| Crystal | Space group | System | Theory | Remark | Result |
|---|---|---|---|---|---|
| amorphous phase of In-Ga-Zn-O with 1:1:4 cation stoichiometry | - | O atom (bonded to 1 Ga and 2 Zn; 2.07 Å from the defect) at interstitial H (charge +1; as a hydroxyl; nearest metals Zn at 2.5 Å, Zn at 2.5 Å, In at 2.6 Å, Zn at 2.7 Å and In at 2.7 Å) | HSE06 on r2SCAN geometries | such values missed their lab check; a learned potential made the glass; includes a lasting rearrangement of the glass | quadrupole coupling C_Q of ¹⁷O 4.03 MHz |
| wurtzite AlN | P6_3mc | H at an interstitial site, spin state with total moment 0 μB for defect charge +1 and 1 μB for defect charge 0, metastable form of the defect at charge +1 | DD-r2SCAN | one charge is never the lowest (negative U); from an extrapolated curve; such values missed their lab check | relaxation energy (charge 0, from the geometry of charge +1) 2.59 eV |
| monoclinic (P21/c) ZrO2 with Tm on 12.5% of the cation sites and compensating vacancies on 3.12% of the O sites | - | stress-free, one quasi-random Zr28Tm4O62 cell | PBEsol | not checked against measurements | mean optical permittivity 5.08 |
| amorphous In-Zn-O with In:Zn = 2:1 | - | Zn atom (neighbours O at 2.04, 2.04, 2.07 and 2.20 Å; H at 1.72 Å; nearest metal Zn at 2.86 Å; 1.72 Å from the defect) at an O vacancy holding two H (charge +2; as one H on metal and a hydroxyl; the missing O was bonded to 2 In and 2 Zn; nearest metals In at 2.0 Å, Zn at 2.1 Å, In at 2.7 Å, Zn at 3.3 Å and Zn at 3.4 Å) | HSE06 on r2SCAN geometries | such values missed their lab check; a learned potential made the glass | quadrupole coupling C_Q of ⁶⁷Zn -15.1 MHz; field-gradient asymmetry η 0.41 |
| reaction InF2(NH2)(g) + e⁻ → InF2(g) + NH2⁺(g) + 2e⁻ | - | - | B2GP-PLYP-D3(BJ)//ωB97X-D3(BJ) | not checked against measurements | thermochemical threshold energy at 0 K 13.94 eV |
| rupture of the silicon-silicon bond in SiH(OSiH3)2-SiH3 (a molecular model of native oxide on Si) on attack by the HF2⁻ ion in water | - | associative attack at 1 molar etchant, with 3 more water molecules included explicitly | PBE0-D3(BJ)/SMD//B3LYP-D4 | this method missed its lab check; rough, as its top isn't a saddle | Gibbs energy barrier at 25 °C (largest rise from the reactants or any minimum reached first) 66.1 kJ/mol; log10 of the Eyring rate per bond in s⁻¹ (25 °C, 1 mol/L of etchant) 1.2 |
| HfCl4 adsorbed on bare rutile SnO2(110) | - | coverage 0.78 per nm², intact | r2SCAN+rVV10 | not checked against measurements; partly dissociated, with a bond stretched by over 18%; depends on the slab's thickness; at best metastable, as a reacted form is lower in r2SCAN+rVV10 | adsorption energy (negative if bound) -3.27 eV |
| RuAl | Pm-3m | free-standing 1.04 nm thick (100) film, 7 atomic layers, both faces Al-terminated | r2SCAN | this method missed its lab check on elements' work functions | work function 3.20 eV |
| beta-Si3N4 | - | Pt at an interstitial site, charge -1, spin 1/2, about C3h symmetry, nucleus: Pt with 9 N at 2.55 to 2.93 Å and 3 Si at 2.58 Å, part of the defect and with the most spin | HSE06 | this charge is never the stable one | net spin on the atom (in its Voronoi cell) 0.370 electrons; net s spin on the atom (in its PAW sphere) 0.223 electrons; net d spin on the atom (in its PAW sphere) -0.040 electrons |
| wurtzite GaN | - | La dopant on a Ga site | r2SCAN | - | unpaired electrons (charge +1) 1; unpaired electrons (charge 0) 0.0; local moment on the La atom (charge +1, in its PAW sphere) 0.08 μB |
| amorphous In-Ga-Zn oxide (In:Ga:Zn = 1:3:2) | - | Zn atom (bonded to 4 O; 3.48 Å from the defect) (the higher in coupling of 2 such) at an O vacancy (charge 0; the missing O was bonded to 3 Ga; nearest metals Ga at 1.4 Å, Ga at 1.7 Å, Ga at 1.9 Å, Zn at 3.5 Å and Zn at 3.5 Å) | r2SCAN | such values missed their lab check; a learned potential made the glass | quadrupole coupling C_Q of ⁶⁷Zn 17.2 MHz; field-gradient asymmetry η 0.58 |
| HfO2 (polar orthorhombic Pca2₁) doped with Mg on 3.12% of the cation sublattice and charge-balanced by vacancies on 1.56% of O sites | - | film orientation (111), +1% biaxial strain, Hf31MgO63 simulation cell, one quasi-random structure | LDA | not checked against measurements | lattice constant a 5.198 Å; lattice constant b 5.000 Å; lattice constant c 5.021 Å |
| InSb | F-43m | tensile loading in the [110] direction, uniaxial stress state | r2SCAN | - | true tensile stress (at 15% tensile strain) 6.14 GPa; true tensile stress (at 17.5% tensile strain) 6.62 GPa; true tensile stress (at 20% tensile strain) 6.91 GPa; true tensile stress (at 22.5% tensile strain) 6.92 GPa; true tensile stress (at 23.8% tensile strain) 6.88 GPa; true tensile stress (at 25% tensile strain) 6.54 GPa |
| Ni2Al3 | P-3m1 | H interstitial migration, over-barrier hopping only, along the fastest axis, only slightly anisotropic | r2SCAN+rVV10 + harmonic transition-state theory on rescaled r2SCAN geometries and vibrations | not checked against measurements | log10 of the diffusivity in m²/s (100 °C) -14.5; log10 of the diffusivity in m²/s (400 °C) -10.7; log10 of the diffusivity in m²/s (800 °C) -8.9; activation energy of diffusion (Arrhenius slope at 400 °C) 0.63 eV; log10 of the diffusion prefactor D0 in m²/s (400 °C) -6.0 |
| amorphous phase of In-Ga-Zn-O with 1:1:2 cation stoichiometry | - | Zn atom (bonded to 4 O; 3.20 Å from the defect) at interstitial H (charge -1; as H on metal; nearest metals Zn at 1.8 Å, In at 1.9 Å, Zn at 2.9 Å, Ga at 3.0 Å and Zn at 3.2 Å) | HSE06 on r2SCAN geometries | such values missed their lab check; a learned potential made the glass; usually not the lowest form at this charge; the sign means little, as η is near 1 | quadrupole coupling C_Q of ⁶⁷Zn -23.5 MHz |
| BN* → B* + N* on Ru(10-15) | - | - | RPBE//rev-vdW-DF2 | not checked against measurements | reaction energy (each species adsorbed separately) 0.11 eV |
| pair of neutral Cl and Ta atoms in vacuum | - | unrestricted formalism, lowest electronic state obtained | scalar-relativistic r2SCAN | - | expectation value of S² (0.3 Å apart) 2.01; expectation value of S² (0.35 Å apart) 2.01; expectation value of S² (0.4 Å apart) 0.00; expectation value of S² (0.45 Å apart) 0.00; expectation value of S² (0.5 Å apart) 0.00; expectation value of S² (0.6 Å apart) 0.00 |
| Ti at the coincidence interface of Ru(0001) with Ti-terminated TiN(111) | - | one solute atom per 1.01 nm², matched at 16:13 surface cells, rotated by 13.9°, TiN strained by 0.3% and 0.3% | RPBE | the same calculation in r2SCAN missed its lab check; an idealized interface, with no sites tried inside the TiN; the conductor would break within itself first | Rice-Wang change in the work of separation per solute atom (negative if embrittling) (solute on the Ru fracture surface) -0.35 eV |
| loss of one Cl atom from adsorbed SiHCl2 to the W(110) surface, leaving SiHCl* and Cl* | - | - | RPBE//rev-vdW-DF2 | the saddle is mainly another motion than the bond's breaking | activation barrier from the adsorbed reactant 0.03 eV |
| bare Cu(111) | - | tricarbonyl(trimethylenemethane)ruthenium adsorbed on a full inhibitor layer of trichloro(propyl)silane (bound by Si(nPr)Cl3 → SiC3H7Cl2* + Cl*; 2.0 per nm²), less one molecule per cell,, 1.48 nm² cell | transition-state theory on r2SCAN+rVV10 | not checked against measurements; with estimated vibrations | Arrhenius activation energy of molecular desorption (250 °C) 1.26 eV; log10 of the prefactor of molecular desorption in s⁻¹ (250 °C) 17.6; log10 of the rate constant of molecular desorption in s⁻¹ (150 °C) 2.6; log10 of the rate constant of molecular desorption in s⁻¹ (250 °C) 5.5; log10 of the rate constant of molecular desorption in s⁻¹ (350 °C) 7.4 |
| otherwise hydrogen-terminated Si(110) surface | - | reaction SiCl3* + H* → SiCl2* + HCl(g) (elimination from an adsorbed fragment; the group's Cl leaves with the other site's H, and its Si atom bonds to that site) at two bonded surface atoms (Si-SiCl3 and Si-H), slab area 1.25 nm² per cell | HSE06-D3(BJ)//r2SCAN+rVV10 | its k-points omit Γ, so the gap may be too wide | lowest unoccupied level of the slab (after the step, with any gaseous product gone, relative to vacuum) -3.36 eV |
| amorphous In-Ga oxide (In:Ga = 1:1) | - | O atom (bonded to 1 In and 2 Ga; 2.96 Å from the defect) at interstitial H (charge -1; as H on metal; nearest metals In at 1.8 Å, Ga at 2.7 Å, In at 2.8 Å, Ga at 2.9 Å and Ga at 3.1 Å) | r2SCAN | such values missed their lab check; a learned potential made the glass; usually not the lowest form at this charge | quadrupole coupling C_Q of ¹⁷O 4.65 MHz; field-gradient asymmetry η 0.76 |
| H/Si0.5Ge0.5(100)-(2×1) with two H per dimer, one on each atom | - | Cl atom (bonded to Al; one of 3 alike) of intact adsorbed AlCl3, coverage = 0.82/nm2 | HSE06 ΔSCF on r2SCAN+rVV10 geometries | its lab check passed, but had no case like this; one random arrangement of the alloy | core-level Cl 2p3/2 binding energy (from the vacuum level of the adsorbate-free surface, calibrated to one measured line) 203.80 eV |
| Hf0.5Zr0.5O2 (Pca2₁) doped with Ce at 12.5% of the cation sublattice | - | σ = 0, Hf14Zr14Ce4O64 SQS (one configuration), monodomain, direction 1 = longest axis, direction 3 = +P defined from the fluorite structure | r2SCAN+rVV10 | not checked against measurements | elastic constant C11 363 GPa; elastic constant C22 387 GPa; elastic constant C33 377 GPa; elastic constant C23 136 GPa; elastic constant C13 120 GPa; elastic constant C12 148 GPa |